Computed values

With hybrid DFT (HSE06), we obtain for ZnS (wurtzite), Ca content 33.3% of cation sites (relaxed lattice parameters and positions (zero stress), one Zn32Ca16S48 SQS, no configurational averaging) (remark: not checked against measurements) a thickness-mode electromechanical coupling coefficient kt² of 17.8 %.
With DFT (r2SCAN), we obtain for wurtzite ZnO with 16.7% Na and 16.7% B on the cation sublattice (relaxed lattice parameters and positions (zero stress), one Zn32Na8B8O48 SQS, no configurational averaging) (remark: not checked against measurements) a thickness-mode electromechanical coupling coefficient kt² of 10.2 %.
With DFT (r2SCAN), we obtain for wurtzite GaN with 16.7% Be and 16.7% Ge on the cation sublattice (relaxed lattice parameters and positions (zero stress), one Ga32Be8Ge8N48 SQS, no configurational averaging) (remark: not checked against measurements) a thickness-mode electromechanical coupling coefficient kt² of 0.7 %.
With DFT-PBEsol, we obtain for wurtzite GaN with 16.7% Mg and 16.7% Hf on the cation sublattice ((0001) layer biaxially strained by 0%, one Ga32Mg8Hf8N48 quasirandom cell, no configurational averaging) (remark: not checked against measurements) a thickness-mode electromechanical coupling coefficient kt² of 8.5 %.